| Compound | System | Functional | Remark | Vertical emission energy for radiative hole capture by the +3 state [eV] |
|---|---|---|---|---|
| magnesium aluminate spinel | silicon at the oxygen position | r2SCAN with HSE06 band edges | an unsure finite-size correction; such peaks were too low in GaN | 2.00 |